First-principles data

Q: What does RPBE give for La in bcc Mo at the Σ = 3 symmetric tilt boundary, GB plane (111), rotation axis [1-10] (solute coverage of one atom per 0.69 nm²) (remark: the same calculation in r2SCAN missed its lab check)?
A: The minimum segregation energy over all sites, relative to a substitutional site in bulk Mo (negative if bound) is -1.90 eV.